Simulation summary

DFT-r2SCAN run on C4SiSn5 (Cm, #8), under 4 GPa pressure finished: volume = 17 Å³ per atom
DFT-r2SCAN run on Bi2O6Ru (C2/m, #12), under biaxial strain of -1.6% in the (100) plane finished: longest distance from Bi to its first shell of neighbours = 2.629 Å, strain normal to the (100) plane = 2.097 %
MACE-MPA-0 (machine-learned potential) run on Ag2MnSb2Se6 (C2/c, #15) finished: shear modulus (Hill average) = 12.81 GPa, Young's modulus (Hill average) = 32.39 GPa, highest zone-centre vibration of the computed cell = 212.2 cm⁻¹, energy relative to the C2/m order = -3.311 meV/atom, Poisson's ratio (Hill average) = 0.264, longitudinal speed of sound in a polycrystal = 2.583 km/s
HSEsol run on CFSr (C2/m, #12), -4.5% biaxial strain in (001), no Poisson relaxation finished: mean electron mass = 0.76 electron masses
DFT-PBEsol run on Ge2N4Si (Fd-3m, #227), under biaxial strain of -0.75% in the (001) plane (remark: without LO-TO splitting) finished: top optical phonon = 868 cm⁻¹
PET-OMat-S (machine-learned potential) run on Ir3PdSc4 (Cmmm, #65) finished: lowest optical phonon at the zone centre (negative if imaginary) = 90.51 cm⁻¹
DFT-r2SCAN run on L12 CrPd3 (Pm-3m), +1.6% biaxial strain in the (001) plane finished: net moment = 0.0 μB per atom
rev-vdW-DF2 run on Cl3IrTe6 (R-3c, #167) finished: volume = 29 Å³ per atom
r2SCAN+D3(BJ) run on In5BiS9 (Cm) finished: energy of formation = -0.8 eV per atom
TM run on Mg3Pb2S6Sn (P3m1, #156) finished: energy of formation = -1.0 eV per atom
PBEsol+DMFT run on BiCa2FeO6 (C2/m, #12) (remark: not the ground state) finished: largest lasting moment of a d shell in the paramagnet = 4.594 μB, largest instantaneous moment of a d shell = 4.636 μB
DFT-r2SCAN run on InGeSb (R3m) finished: energy of formation = 0.1 eV per atom